DFT results

When F-43m AlAs (110) on top of Cmc2₁ Bi₂GeO₅ (100) is calculated with r²SCAN+rVV10, the work of separation per unit area is 1.77 J m-2, the minimum interfacial distance is 1.77 Å and the interface dipole potential is 0.10 eV.
We ran r²SCAN+rVV10 with HSE06 band edges on Pnma Nb₂C (011) on top of Pm-3m ScF₃ (100) (remark: this method failed a lab check: a barrier's change between two metals on one substrate) and found that its n-type barrier height is 1.87 eV and its p-type barrier height is 6.92 eV.
When Ta on CdS (10-10) is calculated with r²SCAN with HSE06 band edges (remark: this method failed a lab check: a barrier's change between two contacts on one III–V crystal; this method failed a lab check: a barrier's change between two nitrides or other such compounds on Si or Ge), the n-type barrier height is 0.06 eV and the p-type barrier height is 2.11 eV.
We ran r²SCAN+rVV10 with HSE06 band edges on P3₁21 GeO₂ (10-11) deposited on Pnma YAlO₃ (100) and found that its valence band offset ΔE_v (positive if lower in the substrate) is -0.05 eV and its conduction band offset ΔE_c (positive if lower in the substrate) is -1.97 eV.
We ran r²SCAN+rVV10 with HSE06 band edges on Pd (001) on C (001) (diamond structure) and found that its n-type barrier height is 4.21 eV.
We ran r²SCAN+rVV10 on P6₃/mmc Co (0001) on top of P3₁21 Se (10-10) and found that its minimum interfacial distance is 2.31 Å and its interface dipole potential is 0.13 eV.
When P-4m2 CdZnTe₂ (100) [zincblende (110)] on top of R3m InSe (0001) is calculated with r²SCAN+rVV10, the work of separation per unit area is 0.17 J m-2, the minimum interfacial distance is 3.59 Å and the interface dipole potential is 0.00 eV.
When P6₃/mcm Hf₅Al₃N (10-10) on top of Fd-3m ZnAl₂S₄ (110) is calculated with r²SCAN+rVV10 with HSE06 band edges (remark: this method failed a lab check: a barrier's change between two metals on one substrate), the n-type barrier height is 0.97 eV and the p-type barrier height is 2.44 eV.
We ran r²SCAN+rVV10 on Ca (001) on TiSi₂ (010) (C49 structure) (remark: this method failed its lab check) and found that its interface separation energy is 1.85 J m-2, its adhesion work (no more than twice the surface energy of the metal) is 1.10 J m-2 and its equilibrium contact angle is 0 deg.
We ran DFT (r2SCAN) on NbAu₂ on ZnSe (001) and found that its specific interfacial energy is 1.11 J m-2.
We ran HSE06 + SOC on the interface of Al₀.₃₁₂₅Ga₀.₆₈₇₅As₀.₉₃₇₅P₀.₀₆₂₅ with Ge, coherently strained to (110)-oriented Ge and found that its valence band offset ΔE_v (positive if lower in the second layer) is -0.812 eV, its calculated band gap E_g of the first layer is 1.772 eV and its calculated band gap E_g of the second layer is 0.716 eV.
When TiGe₂ on CdS (10-10) is calculated with DFT (r2SCAN), the specific interfacial energy is 1.02 J m-2.
We ran r²SCAN+rVV10 on I-4 ZnGa₂Se₄ (100) on top of P4₃2₁2 ZnP₂ (001) and found that its work of separation per unit area is 0.37 J m-2, its minimum interfacial distance is 2.35 Å and its interface dipole potential is 0.58 eV.
When Ia-3d Y3Al5O12(110) on P-1 Mg2V2O7(001) is calculated with r²SCAN+rVV10 with HSE06 band edges, the valence band offset ΔE_v (positive if lower in the substrate) is 0.45 eV and the conduction band offset ΔE_c (positive if lower in the substrate) is 2.47 eV.
We ran r²SCAN+rVV10 with HSE06 band edges on P-3m1 PtSe₂ (0001) on top of F-43m ZnS (111)A (remark: this method failed a lab check: a barrier's change between two metals on one substrate) and found that its n-type barrier height is 2.71 eV and its p-type barrier height is 0.69 eV.
We ran r²SCAN+rVV10 with HSE06 band edges on P6/mmm TaB2(10-12) on Pnma Sr3GeO(010) (remark: this method failed a lab check: a barrier's change between two metals on one substrate) and found that its n-type barrier height is 0.76 eV and its p-type barrier height is -0.10 eV.